According to r2SCAN (VASP), Zn_Ga at the (111) intrinsic stacking fault in gallium monoarsenide (GaAs) (F4̄3m, No. 216) (charge state -1, relative to its bulk site on the lower-energy side of the polar fault) (remark: not checked against measurements; uncertain by about 0.005 eV from the potential step across the fault) has a site energy (0.4 Å from the fault's middle towards the cation face, in hexagonal stacking) of 0.014 eV, a site energy (2.9 Å from the fault's middle towards the anion face, in hexagonal stacking) of 0.002 eV, a site energy (3.7 Å from the fault's middle towards the cation face, in cubic stacking) of 0.014 eV and a site energy (10.2 Å from the fault's middle towards the cation face, in cubic stacking) of 0.002 eV.
According to PBEsol on rescaled r2SCAN geometries (VASP), Bi_Ge at the (0001) I3 (T2) stacking fault in germanium (Ge) (P6₃/mmc, No. 194) (charge state +1, relative to its bulk site) (remark: not checked against measurements) has a site energy (1.2 Å from the fault's middle, in hexagonal stacking) of -0.004 eV and a site energy (2.1 Å from the fault's middle, in cubic stacking) of 0.047 eV.
According to r2SCAN (VASP), helium interstitial at a coherent twin boundary (CTB) lying on (111) in elemental silicon (Si) (Fd3̄m, No. 227) (charge q = 0, vs. its ground-state bulk site) (remark: not checked against measurements) has a site energy (0.0 Å from the fault's middle, beside 6 Si) of -0.347 eV and a site energy (2.8 Å from the fault's middle, beside 4 Si) of 0.011 eV.
At the PBEsol on rescaled r2SCAN geometries (VASP) level, interstitial Li at the stacking fault (4,1) on (0001) in SiC (P63mc) (4H polytype, Zhdanov numbers counted towards the Si face, charge +1, relative to its lowest site in the bulk on the polar fault's lower-energy side) (remark: not checked against measurements; uncertain by about 0.005 eV from the potential step across the fault) shows a site energy (0.9 Å from the fault's middle towards the anion face, beside 4 C) of 0.064 eV and a site energy (3.5 Å from the fault's middle towards the anion face, beside 4 C) of 0.009 eV.